* WMoC2 (space group Imm2), Si substituting for C (next to 4 Mo and 2 W), 1 in 16: HSE06 DOS within ~0.4 eV of E_F 0.156 states/eV per atom
* cubic RuFeRhGa (space group F4̄3m), (110) face, 4.2 Å thin film: HSE06 (remark: doubtful: it includes the strain energy of another functional's geometry) E_surf 2.29 J m⁻²